Calculated properties

Q: What does DFT-PBEsol give for Au5Sn in R32 (remark: doubtful: two programs disagree under PBEsol)?
A: The n(193 nm) is 1.589.

Q: What does optB88-vdW give for a neutral Sn-on-Rh antisite (site 2 of 3) in Sr2Rh4Sn3Bi in P-4m2 (30-atom cell)?
A: The mean density of states in a window of roughly ±0.4 eV centred on EF is 0.583 states/eV per atom.

Task: estimate the SevenNet-0 (machine-learned potential) result for B4 Re1 U1 in Cmmm, orthorhombic.
Answer: V/N 10 Å^3/atom

Task: estimate the DFT-PBEsol result for a (110) film of Ag2 Al1 Ti1 (~8 Å thick, outermost Ti replaced by Ta).
Answer: workfunction 4.6 eV

Q: What does revPBE0 give for a neutral Hg vacancy defect in F5 Hg2 Rb1 in Immm, orthorhombic (supercell size: 32 atoms)?
A: The calculated energy separation between the highest filled and lowest empty states is 0.000 eV, the net magnetic moment of the simulation cell (spin only) is 2 Bohr magnetons and the maximum atom-resolved spin moment is 0.352 Bohr magnetons.

Q: What does vdW-DF-cx give for a (10-10)-oriented Br6 Ir1 Na1 Rb2 surface in P-3m1, trigonal (d_slab = 19.1 Å)?
A: The E_vac − E_CBM is 3.1 eV.

Task: estimate the MACE-MPA-0 (machine-learned potential) result for a neutral In vacancy defect (next to 5 Ag and 6 In) in Ag3 In6 Ni1 in P3m1, trigonal (30-atom supercell, referenced to the pure elements).
Answer: defect formation energy 0.6 eV

Task: estimate the BEEF-vdW result for Sr2AgPdNi2Au6 in C2 (remark: doubtful: it includes the strain energy of another functional's geometry).
Answer: E_f -0.3 eV/atom